With r2SCAN+rVV10, we obtain for polar o-Hf0.5Zr0.5O2 with 3.12% of the cations replaced by Zn and 1.56% of the O sites left vacant as compensation (film orientation (111), biaxial strain +2%, alloy model: one Zr16Hf15ZnO63 SQS, domain state: single, tensor axes: 1 = long axis, 3 = P direction from the fluorite reference) a clamped-ion e33 of 0.58 C/m2, an ion-relaxation contribution to e33 of -1.83 C/m2 and a frozen-ion elastic constant C33 of 415 GPa.

Calculations on antisite disorder in Zr2Si (I4/mcm) (long-range order parameter 0.74, where 1 is ordered and 0 random) with GGA-PBEsol yield an RMS atomic displacement from lattice sites of 0.30 Å and a largest principal strain against the perfect crystal at equal volume, in any cell, uncertain by up to 2 points of 0.7 %.

Calculations on an interstitial aluminum atom (Al_i) in zinc blende cadmium(II) telluride (using elemental reference phases for the atomic chemical potentials) with rev-vdW-DF2 with HSE06 band edges (remark: a lower state may be missing; the guest may have taken a host atom's site; not checked against measurements) yield a formation energy ΔEf with the Fermi level at the center of the bandgap of 1.43 eV and a defect charge state q (EF at midgap) of 1 e.

Calculations on an In atom (neighbours O at 2.14, 2.17, 2.24, 2.25 and 2.40 Å; H at 1.72 Å; nearest metal Ga at 3.11 Å; 1.72 Å from the defect) at interstitial H (charge -1; as H on metal; nearest metals In at 1.7 Å, Ga at 2.3 Å, Ga at 2.7 Å, Ga at 2.9 Å and Ga at 3.0 Å) in amorphous In-Ga oxide (In:Ga = 1:5) with r2SCAN meta-GGA (remark: such values missed their lab check, which had only other elements; a learned potential made the glass; usually not the lowest form at this charge; includes a lasting rearrangement of the glass) yield a quadrupole coupling constant C_Q of ¹¹⁵In of -409 MHz and an asymmetry parameter of the nuclear quadrupole interaction of 0.68.

Calculations on the nitrogen–vacancy complex (N_O–Vac_Al) in θ-aluminum(III) oxide (charge -1, spin 1/2, on the Al site with 4 O at a mean 1.77 Å and the O site with 3 Al at a mean 1.79 Å, about C1 symmetry, nucleus: Al with 3 O at 1.74 to 1.78 Å and 1 N at 1.89 Å, 1.89 Å from the atom with the most spin) with HSE06 hybrid DFT (remark: this charge is never the stable one; the isotropic part lacks core polarization) yield a ²⁷Al Fermi contact coupling A_iso of -15.8 MHz and a b(²⁷Al) = (A∥ − A_iso)/2 of 2.28 MHz.

Calculations on the reaction Rh(acac)2* + O* → Rh(acac)* + CH3C(O)2CHC(CH3)O* on Rh(100) (acac: acetylacetonate) with rev-vdW-DF2 (remark: this method missed its lab check; the barrier may be too low, as DFT didn't follow the whole path; DFT didn't follow the whole path) yield an Ea relative to separately adsorbed reactants of 1.84 eV.

Calculations on the carbon–vacancy complex (C_O–Vac_O) in beta-gallium sesquioxide (C2/m, #12) (at O sites with 3 Ga neighbors (average 1.91 Å) and 4 Ga neighbors (average 2.01 Å), spin moment 1 μB in the +1 charge state and 0 μB in the 0 charge state, with the +1 charge state in a metastable structure) with HSE06 + one-dimensional multiphonon theory (remark: one charge is never the lowest (negative U); the host also self-traps holes; from an extrapolated curve; such values missed their lab check badly, and real capture can be far faster) yield a direct NMP hole capture cross section, 300 K, charge state 0 of 6.3e-19 cm², a direct NMP hole capture cross section, 150 K, charge state 0 of 2.4e-19 cm², a direct NMP hole capture cross section, 450 K, charge state 0 of 2.1e-18 cm², a direct multiphonon rate coefficient for hole capture at T = 300 K into the defect with initial charge q = 0 of 3.8e-12 cm³/s and an apparent activation energy Eσ for hole capture at charge 0, from the cross-section near 300 K of 0.06 eV.

With RPBE//rev-vdW-DF2, we obtain for Al(CH3)I2* → Al(CH3)I* + I* on Al/Cu-terminated θ-CuAl2(101) (remark: this method puts whole depositions too far uphill) an energy change of the surface reaction, each species adsorbed on its own of -0.19 eV.

With HSE06 on r2SCAN geometries, we obtain for zinc-blende SiC (3C, F-43m) with 3.12% O substitution on the C sublattice (1.5×10²¹ dopants/cm³) (periodic doping, neutral charge state, lattice vectors held at pristine r2SCAN values, 3m symmetry at the dopant, SOC off) (remark: not checked against measurements; another form is close in energy, and other methods may prefer it) a number of free electrons per dopant atom of 2.

With HSE06 hybrid DFT, we obtain for Ta on Al's site in wurtzite AlN (P63mc) (charge -1, spin 3/2, about Cs symmetry, nucleus: Al with 4 N at 1.85 to 1.91 Å, 5.25 Å from the atom with the most spin) (remark: sensitive to the k-mesh; the isotropic part lacks core polarization) a ²⁷Al Fermi contact coupling A_iso of 15.2 MHz and a b(²⁷Al) = (A∥ − A_iso)/2 of 0.70 MHz.

With RPBE on rescaled r2SCAN geometries, we obtain for interstitial H paired with Si substituting for Al in aluminium (Al) (Fm-3m, #225) (3.29 Å pair in a 108-site cell, 3 host atoms common to both first shells, H–Al coordination number 6) (remark: not checked against measurements) an Eb (positive if bound) of -0.119 eV.

Calculations on the reaction Ru(C6H6)(chd)* → Ru(C6H6)* + chd* on Al/Ru-terminated RuAl(110) (chd: 1,3-cyclohexadiene) with harmonic transition-state theory on r2SCAN+rVV10//rev-vdW-DF2 (remark: the same calculation in rev-vdW-DF2 missed its lab check on barriers; the path may rise further; only an estimate, as no saddle converged; the slab's lower magnetic state isn't used) yield a log₁₀ of the forward rate constant kf (s⁻¹) at 200 °C of 1.1, a log₁₀ of the forward rate constant kf (s⁻¹) at 300 °C of 3.1, a log₁₀ of the forward rate constant kf (s⁻¹) at 400 °C of 4.5, a base-10 logarithm of the per-site reverse rate constant in s⁻¹ at 300 °C and unit coverages of -19.4 and a log₁₀ of the surface reaction probability per collision from the gas phase at 300 °C of -3.4.